Formula & Functional & Remark & Result \\
\hline
orthorhombic YAlO3(110) grown on orthorhombic GeF2(101) & r2SCAN+rVV10 with HSE06 band edges & - & hole barrier from the film into the substrate -0.94 eV; electron barrier from the substrate into the film 1.27 eV \\
Fm-3m PbS(111) on C2221 Y3TaO7(110) & r2SCAN+rVV10 with HSE06 band edges & - & hole barrier from the film into the substrate 2.23 eV \\
I-42d CuInSe2(110) on F-43m SiGe(110) & r2SCAN+rVV10 with dielectric-dependent hybrid r2SCAN band edges & not checked against measurements & hole barrier from the film into the substrate -0.63 eV; electron barrier from the substrate into the film -0.87 eV \\
orthorhombic GeSe(100) grown on rhombohedral RbYS2(11-20) & r2SCAN+rVV10 with HSE06 band edges & - & hole barrier from the film into the substrate 1.43 eV; electron barrier from the substrate into the film -0.46 eV \\
tetragonal AgAlSe2(110) grown on tetragonal AgInS2(110), coincidence cell 2 & r2SCAN+rVV10 with dielectric-dependent hybrid r2SCAN band edges & not checked against measurements & hole barrier from the film into the substrate -0.07 eV; electron barrier from the substrate into the film 0.95 eV \\
hexagonal SrP(10-10) grown on orthorhombic LiC(101) & r2SCAN+rVV10 with HSE06 band edges & - & hole barrier from the film into the substrate 3.49 eV; electron barrier from the substrate into the film -0.02 eV \\
rhombohedral SnSb2Te4(0001) grown on hexagonal CdSe(0001)A & r2SCAN+rVV10 with HSE06 band edges & - & hole barrier from the film into the substrate 0.47 eV; electron barrier from the substrate into the film -0.77 eV \\
P-4m2 AlInAs2(100) [zincblende (110)] on P-421m BaS3(001) & r2SCAN+rVV10 with HSE06 band edges & - & hole barrier from the film into the substrate 1.42 eV; electron barrier from the substrate into the film 0.36 eV \\
monoclinic ZrSe3(001) grown on orthorhombic HfGeTe4(010) & r2SCAN+rVV10 with HSE06 band edges & - & hole barrier from the film into the substrate -1.04 eV; electron barrier from the substrate into the film -0.75 eV \\
F-43m ZnTe(100) on P-42m AgIn5Se8(001) & r2SCAN+rVV10 with HSE06 band edges & - & hole barrier from the film into the substrate 1.38 eV; electron barrier from the substrate into the film 2.23 eV \\
R-3m Sr3P2O8(0001) on Fm-3m ZrO2(111) & r2SCAN+rVV10 with HSE06 band edges & - & hole barrier from the film into the substrate 2.32 eV; electron barrier from the substrate into the film 4.86 eV \\
orthorhombic perovskite YScO3(100) grown on SiC(110) (F-43m) & r2SCAN+rVV10 with HSE06 band edges & - & hole barrier from the film into the substrate -2.86 eV; electron barrier from the substrate into the film 1.22 eV \\
P-3m1 La2O3(0001) on I41/amd HfSiO4(100) & r2SCAN+rVV10 with HSE06 band edges & - & hole barrier from the film into the substrate 1.15 eV; electron barrier from the substrate into the film -0.86 eV \\
rhombohedral RbDyO2(0001) grown on loellingite FeAs2(001) & r2SCAN+rVV10 with HSE06 band edges & 4f levels left out & hole barrier from the film into the substrate -0.19 eV; electron barrier from the substrate into the film 3.52 eV \\
cubic SiGe(110) grown on rhombohedral BiFeO3(11-20) & r2SCAN+rVV10 with HSE06 band edges & - & hole barrier from the film into the substrate 2.73 eV; electron barrier from the substrate into the film 0.36 eV \\
P-3m1 BaMg2Bi2(0001) on P42/nmc ZrO2(001) & r2SCAN+rVV10 with HSE06 band edges & - & hole barrier from the film into the substrate 5.18 eV; electron barrier from the substrate into the film 0.06 eV \\